Task: estimate the PET-OMat-S (machine-learned potential) result for Au6Cu in I4/mmm (remark: doubtful: the cells may differ in a second way, such as a distortion that only some of them made, so their differences needn't come from the stated change).
Answer: energy of formation -0.02 eV/atom

Task: estimate the PET-MAD-S 1.6 (machine-learned potential) result for YGa2AlN4 in Pmm2.
Answer: energy of formation -1.06 eV/atom

Q: What does HSE give for Sr2CdGe2OS6 in P-421m?
A: The energy of formation is -1.35 eV/atom.

Task: estimate the LDA result for Ti3NiAg2Al15 in Cm (remark: doubtful: it includes the strain energy of another functional's geometry).
Answer: energy of formation -0.13 eV/atom

Q: What does GGA-PBEsol give for Mg2Cd4Se3S2Te in Cm?
A: The energy of formation is -0.74 eV/atom.

Q: What does r2SCAN+rVV10 give for the Cu-Zn-Al compound CuZn2Al in Pmmn (remark: doubtful: it relaxed to a cell whose proportions differ from the given one's by over 8%)?
A: The energy of formation is -0.07 eV/atom.

Task: estimate the r²SCAN result for Rb2KRhCl6 (rubidium potassium rhodium chloride) in P-3m1.
Answer: energy of formation -1.72 eV/atom

Q: What does PET-OMat-S (machine-learned potential) give for V2MoS6 (vanadium molybdenum sulfide) in C2/m (remark: doubtful: it includes the strain energy of another functional's geometry)?
A: The energy of formation is -0.79 eV/atom.

Q: What does WC give for Ni6Cu4AlGa in C2/m (remark: doubtful: it includes the strain energy of another functional's geometry)?
A: The energy of formation is -0.19 eV/atom.

Task: estimate the SevenNet-l3i5 (machine-learned potential) result for GdNi4As2 (gadolinium nickel arsenide) in P42/mnm.
Answer: energy of formation -0.65 eV/atom

Q: What does PET-OMat-S (machine-learned potential) give for the Fe-Ru-Ni-Cu compound FeRu2Ni2Cu in C2 (remark: not the ground state)?
A: The energy of formation is 0.17 eV/atom.

Q: What does GGA-PBEsol give for RuPd3Ge4 (ruthenium palladium germanide) in Pm?
A: The energy of formation is -0.46 eV/atom.

Task: estimate the LDA result for Ba2PdSe in R-3m (remark: doubtful: it includes the strain energy of another functional's geometry).
Answer: energy of formation -1.15 eV/atom

Q: What does GAM give for the Nb-Ru compound Nb7Ru in I4/mmm (remark: doubtful: it includes the strain energy of another functional's geometry)?
A: The energy of formation is -0.11 eV/atom.

Q: What does LDA give for CaOCl in C2/m (remark: doubtful: it includes the strain energy of another functional's geometry)?
A: The energy of formation is -2.47 eV/atom.

Task: estimate the r²SCAN result for the Zr-Ag-Sn compound Zr5AgSn3 in P63/mcm.
Answer: energy of formation -0.56 eV/atom